Crystal  Case  Method  Remark  O K-edge absorption onset at a cross section of 0.25 Mb [eV]  O K-edge XAS intensity-weighted average energy (IWAE, 528–548 eV) [eV]  X-ray absorption peak energy Ep (O K edge, 1st of 3 peaks) [eV]  Energy of the 2nd of 3 peaks in the O K-edge XANES [eV]  Energy of the 3rd of 3 absorption maxima at the oxygen K edge [eV]
amorphous InGaZnO4 with a low mass density of 5.24 g cm⁻³  O atom (neighbours Ga at 1.86 Å (which has 4 O), Ga at 1.86 Å (4 O), In at 2.17 Å (5 O)), sample 3, generated by quenching, no defect introduced, smeared by 1 eV, energy axis anchored to the peak position measured for ZnO  LAK with a full core hole on r2SCAN geometries  such values missed their lab check; a learned potential made the glass  532.03  538.50  534.3  537.8  541.4